r2SCAN+rVV10 run on Zr2Al2O7 with an amorphous structure, reaction Zr-O + NH3 → Zr-NH2 + H-O of one molecule with one Zr-O bond, at one 2.03 Å bond picked for a low transition state and for a low product, with the attacked Zr bonded to 7 O, and the leaving O to 1 Al and 2 Zr at angles of 104° and 129° to the bond, in the product (remark: a learned potential made the glass; other bonds change too; the attacked bond doesn't fully break) finished: Zr(attacked)–O(leaving) distance = 2.18 Å, Zr–N distance (attacked atom to the molecule's N) = 2.51 Å, interatomic distance between the reacting molecule's N and the migrating H = 2.13 Å, separation between the departing oxygen and the hydrogen being transferred = 1.02 Å